First-principles data

According to optB86b-vdW, AbA/BcB/CaC/AbA/BcB-stacked 5L WS₂ (stacking sequence read from the bottom up, capital letters denote anions) (remark: not checked against measurements) has a van der Waals gap between the facing atomic planes of layers 1 and 2 from the bottom of 3.067 Å, a van der Waals gap between the facing atomic planes of layers 2 and 3 from the bottom of 3.065 Å, a van der Waals gap between the facing atomic planes of layers 3 and 4 from the bottom of 3.065 Å and a van der Waals gap between the facing atomic planes of layers 4 and 5 from the bottom of 3.067 Å. At the LDA level, an 8-layer stack of BN in Ab Bc Ca Ab Bc Ca Ab Bc stacking (stacking sequence read from the bottom up, capital letters denote anions) (remark: not checked against measurements) shows a van der Waals gap between the facing atomic planes of layers 1 and 2 from the bottom of 3.228 Å, a van der Waals gap between the facing atomic planes of layers 2 and 3 from the bottom of 3.233 Å, a van der Waals gap between the facing atomic planes of layers 3 and 4 from the bottom of 3.233 Å, a van der Waals gap between the facing atomic planes of layers 4 and 5 from the bottom of 3.233 Å, a van der Waals gap between the facing atomic planes of layers 5 and 6 from the bottom of 3.233 Å and a van der Waals gap between the facing atomic planes of layers 6 and 7 from the bottom of 3.233 Å. According to optB86b-vdW, a 4-layer stack of WSe2 in AbA BcB AbA BaB stacking (sites lettered from the bottom, anions in capitals) (remark: not checked against measurements) has a van der Waals gap between the facing atomic planes of layers 1 and 2 from the bottom of 3.198 Å, a van der Waals gap between the facing atomic planes of layers 2 and 3 from the bottom of 3.199 Å and a van der Waals gap between the facing atomic planes of layers 3 and 4 from the bottom of 3.189 Å. At the r2SCAN+rVV10 level, a three-layer MoSe₂/WSe₂/MoSe₂ van der Waals heterostructure in the AbA CaC AcA configuration (listed from the bottom up) (site order bottom to top, uppercase = anion, coherently strained layers) (remark: not checked against measurements) shows a van der Waals gap between the facing atomic planes of layers 1 and 2 from the bottom of 3.265 Å and a van der Waals gap between the facing atomic planes of layers 2 and 3 from the bottom of 3.261 Å. At the LDA level, a 4-layer stack of H-MoTe2 in AbA CaC AbA BaB stacking (stacking sequence read from the bottom up, capital letters denote anions) (remark: not checked against measurements) shows a van der Waals gap between the facing atomic planes of layers 1 and 2 from the bottom of 3.338 Å, a van der Waals gap between the facing atomic planes of layers 2 and 3 from the bottom of 3.345 Å and a van der Waals gap between the facing atomic planes of layers 3 and 4 from the bottom of 3.283 Å. According to r2SCAN+rVV10, a 4-layer stack of WSi2N4 in AbBcBbA BcCaCcB CaAbAaC AbBcBbA stacking (sites lettered from the bottom, anions in capitals) has a van der Waals gap between the facing atomic planes of layers 1 and 2 from the bottom of 2.996 Å, a van der Waals gap between the facing atomic planes of layers 2 and 3 from the bottom of 2.992 Å and a van der Waals gap between the facing atomic planes of layers 3 and 4 from the bottom of 2.996 Å. According to rev-vdW-DF2, a 3-layer stack of GaSe in AbbA CaaC AbbA stacking (sites lettered from the bottom, anions in capitals) (remark: not checked against measurements) has a van der Waals gap between the facing atomic planes of layers 1 and 2 from the bottom of 3.219 Å and a van der Waals gap between the facing atomic planes of layers 2 and 3 from the bottom of 3.219 Å. At the optB86b-vdW level, a 5-layer stack of MoS2 in AbA CaC BcB AbA BaB stacking (sites lettered from the bottom, anions in capitals) (remark: not checked against measurements) shows a van der Waals gap between the facing atomic planes of layers 1 and 2 from the bottom of 3.036 Å, a van der Waals gap between the facing atomic planes of layers 2 and 3 from the bottom of 3.035 Å, a van der Waals gap between the facing atomic planes of layers 3 and 4 from the bottom of 3.036 Å and a van der Waals gap between the facing atomic planes of layers 4 and 5 from the bottom of 3.060 Å. At the LDA level, a van der Waals stack of 5 MoSe₂ monolayers arranged as AbA CaC AbA CaC AbA (stacking sequence read from the bottom up, capital letters denote anions) (remark: not checked against measurements) shows a van der Waals gap between the facing atomic planes of layers 1 and 2 from the bottom of 3.042 Å, a van der Waals gap between the facing atomic planes of layers 2 and 3 from the bottom of 3.049 Å, a van der Waals gap between the facing atomic planes of layers 3 and 4 from the bottom of 3.049 Å and a van der Waals gap between the facing atomic planes of layers 4 and 5 from the bottom of 3.042 Å. At the optB86b-vdW level, a 4-layer stack of InSe in AbbA BccB CbbC BaaB stacking (sites lettered from the bottom, anions in capitals) (remark: not checked against measurements) shows a van der Waals gap between the facing atomic planes of layers 1 and 2 from the bottom of 3.009 Å, a van der Waals gap between the facing atomic planes of layers 2 and 3 from the bottom of 3.073 Å and a van der Waals gap between the facing atomic planes of layers 3 and 4 from the bottom of 3.011 Å. According to optB86b-vdW, a 3-layer stack of GaS in AbbA CaaC AbbA stacking (stacking sequence read from the bottom up, capital letters denote anions) (remark: not checked against measurements) has a van der Waals gap between the facing atomic planes of layers 1 and 2 from the bottom of 3.126 Å and a van der Waals gap between the facing atomic planes of layers 2 and 3 from the bottom of 3.126 Å. According to r2SCAN+rVV10, a stack of α-In2Se3-type Ga2Se3 (fourfold side up), α-In2Se3-type Ga2Se3 (fourfold side down) and α-In2Se3-type Ga2Se3 (fourfold side up) (bottom to top) in AcBbA BcCaB CbAaC stacking (stacking sequence read from the bottom up, capital letters denote anions) (remark: not checked against measurements) has a van der Waals gap between the facing atomic planes of layers 1 and 2 from the bottom of 3.289 Å and a van der Waals gap between the facing atomic planes of layers 2 and 3 from the bottom of 3.212 Å. According to LDA, a stack of α-In2Se3 (fourfold side down), α-In2Se3 (fourfold side up) and α-In2Se3 (fourfold side down) (bottom to top) in AbBcA BaCcB CaAbC stacking (stacking sequence read from the bottom up, capital letters denote anions) (remark: not checked against measurements) has a van der Waals gap between the facing atomic planes of layers 1 and 2 from the bottom of 2.785 Å and a van der Waals gap between the facing atomic planes of layers 2 and 3 from the bottom of 2.889 Å.